First-principles data

According to r2SCAN meta-GGA, Ag4 In3 Sn1 [Pmm2] has a formation enthalpy of 0.02 eV/atom. According to r2SCAN+rVV10, C₈H₁₆O₆S₄Sn [C2/c] has a formation enthalpy of -0.46 eV/atom. At the r2SCAN+rVV10 level, Rb4HgP2S8 [P-1] shows a formation enthalpy of -0.96 eV/atom. At the r2SCAN meta-GGA level, VAsTe [Immm] shows a formation enthalpy of -0.34 eV/atom. At the r2SCAN meta-GGA level, Ag1 Cu8 [I4/mmm] shows a formation enthalpy of 0.04 eV/atom. According to r2SCAN meta-GGA, NbV2Sb [P42/mmc] has a formation enthalpy of -0.23 eV/atom. According to r2SCAN meta-GGA, Si1 Sr4 Zn3 [Pmm2] has a formation enthalpy of -0.28 eV/atom. According to r2SCAN meta-GGA, Mo5 O17 Tl4 [P1̄] has a formation enthalpy of -1.88 eV/atom. According to r2SCAN meta-GGA, Cu1 Ga1 Hf1 Se3 [Cmcm] has a formation enthalpy of -0.85 eV/atom. At the r2SCAN meta-GGA level, Sr2MgPd4Ge3 [P-4m2] shows a formation enthalpy of -0.72 eV/atom. According to r2SCAN meta-GGA, Cd1 Lu1 Sn1 [I4/mmm] has a formation enthalpy of -0.47 eV/atom. At the r2SCAN meta-GGA level, B1 Pd2 Pt6 [Fm3̄m] shows a formation enthalpy of -0.10 eV/atom.